Simulation summary

At the ωB97M-V/SMD//B3LYP-D4 with no outer waters level, [MoO2(H2PO4)2(H2O)2] dissolved in water (distorted octahedral, singlet, ligand bound by 2 phosphoryl O, protonated at phosphoryl O ×4; ligand, in any protonation state: phosphate) shows a HOMO energy of -11.290 eV, a LUMO energy (may be a diffuse state) of -0.545 eV, a continuum solvation energy of -203.0 kJ/mol and a dipole moment of 16.90 D. At the ωB97M-V/SMD//B3LYP-D4 with no outer waters level, [VO(C6H5O2)(OH)2] dissolved in water (tetrahedral, singlet, ligand bound by 1 phenolic O, protonated at phenolic O; ligand, in any protonation state: catecholate) shows a HOMO energy of -8.461 eV, a LUMO energy (may be a diffuse state) of -0.294 eV, a continuum solvation energy of -68.7 kJ/mol and a dipole moment of 3.07 D. According to ωB97M-V/SMD//B3LYP-D4 with no outer waters, aqueous C2H3N4⁻ (singlet; ligand, in any protonation state: 3-amino-1,2,4-triazole) has a HOMO energy of -7.702 eV, a LUMO energy (may be a diffuse state) of 1.416 eV, a continuum solvation energy of -287.4 kJ/mol and a dipole moment (about the center of mass) of 4.70 D. At the ωB97M-V/SMD//B3LYP-D4 with no outer waters level, aqueous [Ru(C2H2N3)(H2O)5]⁺ (octahedral, singlet, ligand bound by 1 ring N; ligand, in any protonation state: 1,2,4-triazole) shows a HOMO energy of -7.845 eV, a LUMO energy (may be a diffuse state) of 0.486 eV, a continuum solvation energy of -362.2 kJ/mol and a dipole moment (about the center of mass) of 13.73 D. According to ωB97M-V/SMD//B3LYP-D4 with no outer waters, aqueous [In(C6H4N3)(H2O)6]²⁺ (pentagonal bipyramidal, singlet, ligand bound by 1 ring N; ligand, in any protonation state: benzotriazole) has a HOMO energy of -8.834 eV, a LUMO energy (may be a diffuse state) of 0.025 eV, a continuum solvation energy of -972.3 kJ/mol and a dipole moment (about the center of mass) of 23.73 D. At the ωB97M-V/SMD//B3LYP-D4 with no outer waters level, the aqueous species CrF5(H2O)²⁻ (octahedral, quartet) shows a HOMO energy of -9.357 eV, a LUMO energy (may be a diffuse state) of 0.925 eV, a continuum solvation energy of -957.6 kJ/mol and a dipole moment (about the center of mass) of 8.89 D. According to ωB97M-V/SMD//B3LYP-D4 with no outer waters, aqueous [AuI3]²⁻ (trigonal planar, singlet) has a HOMO energy of -7.361 eV, a LUMO energy (may be a diffuse state) of 0.714 eV, a continuum solvation energy of -644.2 kJ/mol and a dipole moment (about the center of mass) of 2.42 D. According to ωB97M-V/SMD//B3LYP-D4 with no outer waters, [LaF6]³⁻ dissolved in water (octahedral, singlet) has a HOMO energy of -10.897 eV, a LUMO energy (may be a diffuse state) of 0.838 eV, a continuum solvation energy of -1724.6 kJ/mol and a dipole moment (about the center of mass) of 0.05 D. At the ωB97M-V/SMD//B3LYP-D4 with no outer waters level, the doubly charged C7H3NO4 anion in the aqueous phase (singlet; ligand, in any protonation state: dipicolinate) shows a HOMO energy of -9.342 eV, a LUMO energy (may be a diffuse state) of 0.897 eV, a continuum solvation energy of -827.9 kJ/mol and a dipole moment (about the center of mass) of 13.99 D. At the ωB97M-V/SMD//B3LYP-D4 with no outer waters level, C2H9N2⁺ in aqueous solution (singlet, protonated at amine N; ligand, in any protonation state: ethylenediamine) shows a HOMO energy of -9.733 eV, a LUMO energy (may be a diffuse state) of 1.189 eV, a continuum solvation energy of -287.6 kJ/mol and a dipole moment (about the center of mass) of 4.80 D. At the ωB97M-V/SMD//B3LYP-D4 with no outer waters level, [B(C3H3O4)(OH)2(H2O)] dissolved in water (tetrahedral, singlet, ligand bound by 1 carboxyl O, protonated at carboxyl O; ligand, in any protonation state: malonate) shows a HOMO energy of -10.834 eV, a LUMO energy (may be a diffuse state) of 0.601 eV, a continuum solvation energy of -127.2 kJ/mol and a dipole moment of 11.36 D. At the ωB97M-V/SMD//B3LYP-D4 with no outer waters level, aqueous [CdF(H2O)5]⁺ (octahedral, singlet) shows a HOMO energy of -11.209 eV, a LUMO energy (may be a diffuse state) of 0.321 eV, a continuum solvation energy of -371.8 kJ/mol and a dipole moment (about the center of mass) of 7.78 D. According to ωB97M-V/SMD//B3LYP-D4 with no outer waters, aqueous [TeF6(OH)]⁻ (pentagonal bipyramidal, singlet) has a HOMO energy of -12.232 eV, a LUMO energy (may be a diffuse state) of -1.673 eV, a continuum solvation energy of -223.9 kJ/mol and a dipole moment (about the center of mass) of 3.49 D. According to ωB97M-V/SMD//B3LYP-D4 with no outer waters, [Pb(NO3)(OH)(H2O)2] dissolved in water (roughly square pyramidal, singlet, ligand bound by 2 O; ligand, in any protonation state: nitrate) has a HOMO energy of -9.900 eV, a LUMO energy (may be a diffuse state) of 0.679 eV, a continuum solvation energy of -202.2 kJ/mol and a dipole moment of 18.55 D. According to ωB97M-V/SMD//B3LYP-D4 with no outer waters, the aqueous [In(C10H8N2)(H2O)4]³⁺ ion (octahedral, singlet, ligand bound by 2 ring N; ligand, in any protonation state: 2,2′-bipyridine) has a HOMO energy of -9.586 eV, a LUMO energy (may be a diffuse state) of -0.726 eV, a continuum solvation energy of -1658.0 kJ/mol and a dipole moment (about the center of mass) of 14.54 D. According to ωB97M-V/SMD//B3LYP-D4 with no outer waters, aqueous [Ru(OH)2(H2O)4]⁺ (octahedral, doublet) has a HOMO energy of -8.914 eV, a LUMO energy (may be a diffuse state) of 0.023 eV, a continuum solvation energy of -383.0 kJ/mol and a dipole moment (about the center of mass) of 7.36 D. At the ωB97M-V/SMD//B3LYP-D4 with no outer waters level, aqueous [Ta(C2H4NO2)(OH)4] (distorted octahedral, singlet, ligand bound by 1 O on N and 1 carbonyl O, protonated at amide N; ligand, in any protonation state: acetohydroxamate) shows a HOMO energy of -9.278 eV, a LUMO energy (may be a diffuse state) of 0.789 eV, a continuum solvation energy of -114.6 kJ/mol and a dipole moment of 10.51 D. According to ωB97M-V/SMD//B3LYP-D4 with no outer waters, [MoO3(OH)]− in water (tetrahedral, singlet) has a HOMO energy of -10.364 eV, a LUMO energy (may be a diffuse state) of 0.836 eV, a continuum solvation energy of -283.3 kJ/mol and a dipole moment (about the center of mass) of 4.85 D. At the ωB97M-V/SMD//B3LYP-D4 with no outer waters level, [Ni(C4H4NO2)(H2O)5]⁺(aq) (octahedral, triplet, ligand bound by 1 amide N; ligand, in any protonation state: succinimidate) shows a HOMO energy of -10.117 eV, a LUMO energy (may be a diffuse state) of 0.525 eV, a continuum solvation energy of -324.7 kJ/mol and a dipole moment (about the center of mass) of 10.72 D. At the ωB97M-V/SMD//B3LYP-D4 with no outer waters level, [Ag(C2H4NO2)(H2O)3] dissolved in water (distorted seesaw, singlet, ligand bound by 1 amine N; ligand, in any protonation state: glycinate) shows a HOMO energy of -9.258 eV, a LUMO energy (may be a diffuse state) of 0.503 eV, a continuum solvation energy of -159.5 kJ/mol and a dipole moment of 13.11 D. At the ωB97M-V/SMD//B3LYP-D4 with no outer waters level, aqueous [Ir(OH)2(H2O)4]⁺ (octahedral, singlet) shows a HOMO energy of -8.791 eV, a LUMO energy (may be a diffuse state) of 0.497 eV, a continuum solvation energy of -363.2 kJ/mol and a dipole moment (about the center of mass) of 5.06 D. According to ωB97M-V/SMD//B3LYP-D4 with no outer waters, aqueous [FeBr(H2O)5]²⁺ (octahedral, sextet) has a HOMO energy of -10.642 eV, a LUMO energy (may be a diffuse state) of -2.440 eV, a continuum solvation energy of -966.2 kJ/mol and a dipole moment (about the center of mass) of 18.38 D. According to ωB97M-V/SMD//B3LYP-D4 with no outer waters, [Al(CHO2)(H2O)5]²⁺ in aqueous solution (octahedral, singlet, ligand bound by 1 carboxyl O; ligand, in any protonation state: formate) has a HOMO energy of -11.047 eV, a LUMO energy (may be a diffuse state) of 0.317 eV, a continuum solvation energy of -1003.8 kJ/mol and a dipole moment (about the center of mass) of 16.61 D. According to ωB97M-V/SMD//B3LYP-D4 with no outer waters, [Ni(C2HO4)(H2O)5]⁺(aq) (octahedral, triplet, ligand bound by 1 carboxyl O, protonated at carboxyl O; ligand, in any protonation state: oxalate) has a HOMO energy of -10.328 eV, a LUMO energy (may be a diffuse state) of 0.457 eV, a continuum solvation energy of -370.2 kJ/mol and a dipole moment (about the center of mass) of 14.67 D.